AlSc4YN6 [Pmmm], Pb_Sc (site 1 of 2), 1 in every 8 substituted / DFT-HSE06 (remark: doubtful: it includes the strain energy of another functional's geometry) / substitution energy 7.3 eV
V2Y2O7(110) slab [C2/m], 16.0 Å thin film / optPBE-vdW (remark: doubtful: it includes the strain energy of another functional's geometry) / surface energy σ 1.1 J/m²
CsRbSr2Sb2 [P4mm] / PET-OMAD-S (machine-learned potential) / Debye temperature derived from elastic moduli 120.3 K
Re8USc3 [P3m1] / DFT-r2SCAN (remark: doubtful: the cell and its end members may not have kept one structure) / excess enthalpy over a mechanical mixture of P63/mmc URe2 and P63/mmc ScRe2 14.99 meV/atom